Simulation summary

IrRuScY (F-43m) was studied in DFT (r2SCAN), where its permittivity at 633 nm (ε1) equals -4.4 and its permittivity at 633 nm (ε2) equals 11.
Nb4MgSe8 (C2/m) was studied in DFT (r2SCAN), where its electrons per atom (filled shells, Nb 4d) equals 4.0, its band centre from the Fermi level (filled shells, Nb 4d) equals -2.72 eV, its electrons per atom (filled shells, Se 4p) equals 4.5 and its band centre from the Fermi level (filled shells, Se 4p) equals -3.10 eV.
Sr3Ga2Ge2 (C2/m) was studied in DFT (r2SCAN), where its mean interband ε2 from 800 to 2500 nm equals 13.
OsCuAgCl6 (P-31c) was studied in DFT (r2SCAN), where its electrons per atom (filled shells, Cl 3p) equals 5.4 and its band centre from the valence band top (filled shells, Cl 3p) equals -4.15 eV.
Within r2SCAN+rVV10, AuNaRbAs (P21/m) is found to have a distance to the next valence band of 0.01 eV.
Y3RhAu2In3 (P-62m) was studied in DFT (r2SCAN), where its bulk modulus equals 98 GPa.
Mg2CaSbAs (P3m1) was studied in r2SCAN+rVV10 shifted to the HSE06 gap, where its refractive index at 589 nm (across c) equals 3.39 and its refractive index at 589 nm (along c) equals 3.53.
Within DFT (r2SCAN), Hf3Gd4O12 (P-1) is found to have a hole mass (at 38° from b) of 4.1 m_e, a hole mass (at 25° from the normal to the ab plane) of 8.9 m_e and a hole mass (at 23° from a) of 12 m_e.
Within DFT (r2SCAN), Sn2InBa2 (C2/m) is found to have an interband ε2 (3 eV) of 16 and an interband ε2 (5 eV) of 4.9.
Within DFT (r2SCAN), InPt4Sc2Ge (Amm2) is found to have an electrons per atom (filled shells, Sc 3d) of 1.8, a band centre from the Fermi level (filled shells, Sc 3d) of -2.71 eV, an electrons per atom (filled shells, Pt 5d) of 9.0, a band centre from the Fermi level (filled shells, Pt 5d) of -3.51 eV, an electrons per atom (filled shells, In 5s) of 1.2 and a band centre from the Fermi level (filled shells, In 5s) of -6.36 eV.
Within DFT (r2SCAN), Sn2Zr3ScC2 (P3m1) is found to have a permittivity at 633 nm (ε1) of 3.9 and a permittivity at 633 nm (ε2) of 18.
SrTe3 (P4/mmm) was studied in r2SCAN+rVV10, where its resistivity times mean free path along worst axis equals 14.1 ×10⁻¹⁶ Ω m².
Within r2SCAN shifted to the HSE06 gap, Sr6YScB6O18 (R-3) is found to have an onset of direct absorption at 1 per μm of 6.64 eV, a calculated onset above band gap of 0.09 eV, an onset of direct absorption at 10 per μm of 6.81 eV, a direct absorption at 589 nm of 0.00 per μm and an efficiency of an ideal solar cell 0.5 μm thick by direct absorption of 0.0 %.
Within DFT (r2SCAN), Hf2Rh2Cu2InAl (P-4m2) is found to have a plasma frequency of 4.14 eV, a rms Fermi velocity of 4.33 ×10⁵ m/s, a resistivity times mean free path of 12.7 ×10⁻¹⁶ Ω m², a lowest plasma frequency of 4.13 eV, a highest plasma frequency of 4.17 eV and a resistivity times mean free path along best axis of 12.6 ×10⁻¹⁶ Ω m².
Within DFT (r2SCAN), YCeP2 (R-3m) is found to have a mean Bader basin volume (Ce) of 20.5 Å³, a mean Bader basin volume (Y) of 15.4 Å³ and a mean Bader basin volume (P) of 30.7 Å³.
Al3CoZr3Si2 (P-62m) was studied in DFT (r2SCAN), where its plasma frequency equals 2.86 eV, its rms Fermi velocity equals 3.47 ×10⁵ m/s, its resistivity times mean free path equals 23.1 ×10⁻¹⁶ Ω m², its lowest plasma frequency equals 2.69 eV, its highest plasma frequency equals 2.94 eV and its resistivity times mean free path along best axis equals 22.9 ×10⁻¹⁶ Ω m².
Within DFT (r2SCAN), In2Au8Cu (Immm) is found to have an absorption of a small sphere in water (400 to 700 nm) of 24 μm²/μm³ and an absorption of a small sphere in water (700 to 1350 nm) of 1.7 μm²/μm³.
MnSeI (Pmmn) was studied in hybrid DFT (HSE06), where its calculated gap of one spin equals 2.73 eV.
LuOAt (P4/nmm) was studied in hybrid DFT (HSE06), where its calculated least direct gap equals 3.68 eV, its calculated band gap with spin-orbit coupling equals 2.65 eV and its calculated least direct gap with spin-orbit coupling equals 2.68 eV.
LaEuPt2 (Amm2) was studied in DFT (r2SCAN), where its electrons per atom (filled shells, Eu 4f) equals 6.8, its band centre from the Fermi level (filled shells, Eu 4f) equals -0.35 eV, its electrons per atom (filled shells, Pt 5d) equals 9.0 and its band centre from the Fermi level (filled shells, Pt 5d) equals -3.23 eV.
Within r2SCAN+rVV10, PaCuRbSe3 (Cmcm) is found to have an electron density of states mass of 9.4 m_e, an effective density of conduction states at 300 K of 7.2e+20 per cm³, a distance to the next conduction band of its spin of 0.00 eV, a hole density of states mass of 24 m_e, an effective density of valence states at 300 K of 2.9e+21 per cm³ and a distance to the next valence band of its spin of 0.00 eV.
In2Pd5Ba (Immm) was studied in DFT (r2SCAN), where its absorption of a small sphere in water (400 to 700 nm) equals 18 μm²/μm³ and its absorption of a small sphere in water (700 to 1350 nm) equals 5.7 μm²/μm³.
Within DFT (r2SCAN), GaNi3Ta2 (P63/mmc) is found to have a nearest neighbours (Ni–Ni) of 2.37 Å, a nearest neighbours (Ni–Ga) of 2.41 Å and a nearest neighbours (Ta–Ni) of 2.78 Å.
UCsH2Cl8 (P-1) was studied in r2SCAN+rVV10, where its calculated least direct gap equals 1.69 eV and its calculated band gap with spin-orbit coupling equals 1.42 eV.